Simulation summary

Mn$_4$GaB$_4$ (Immm, orthorhombic); r2SCAN; magnetization M 1.12 μB/atom